[MACE-MPA-0 (machine-learned potential)] TaSSe, sheet: average two-dimensional elastic modulus E2D = 71.84 N/m
[DFT (PBE)] tungsten diselenide, sheet: average two-dimensional elastic modulus E2D = 116.1 N/m
[r²SCAN+SOC] tungsten disulfide, sheet: average two-dimensional elastic modulus E2D = 148.0 N/m
[DFT (PBE)] hafnium nitride bromide, sheet: average two-dimensional elastic modulus E2D = 133.2 N/m
[PET-MAD-S 1.6 (machine-learned potential)] Bi2Te3, sheet: average two-dimensional elastic modulus E2D = 41.76 N/m
[DFT (PBE)] Sb2S3, sheet: average two-dimensional elastic modulus E2D = 71.64 N/m
[DFT (PBEsol)] silver bromide, sheet: average two-dimensional elastic modulus E2D = 9.88 N/m
[DFT (r2SCAN)] bismuth, sheet: average two-dimensional elastic modulus E2D = 23.95 N/m
[GFN1-xTB (tight binding)] Ti3SnS8, sheet: average two-dimensional elastic modulus E2D = 58.92 N/m
[DFT-LDA] CaH2O2, sheet: average two-dimensional elastic modulus E2D = 45.23 N/m
[PET-OMAD-S (machine-learned potential)] GeBi2Te4, sheet: average two-dimensional elastic modulus E2D = 58.42 N/m
[DFT (PBEsol)] antimony telluride, sheet: average two-dimensional elastic modulus E2D = 59.17 N/m